DFT results

Formula, Symmetry, System, Theory, Remark, γ_surf [J/m²]
Nb2V5MnSiB4, P4cc, (001) surface, r2SCAN, -, 2.77
(105) tetragonal BaAg₂Se₂ surface, I4₁/amd, -, r2SCAN, perhaps lowered by a distortion, 0.36